First-principles data

Within r2SCAN+rVV10 with HSE06 band edges, a substitutional N impurity at the S site in Cd4SeS3 (space group Pmn21) (2a site at (0, 0.83, 0.11)) is found to have an E(1-/0) - E_VBM of 0.61 eV and an E_CBM - E(1-/0) of 1.43 eV.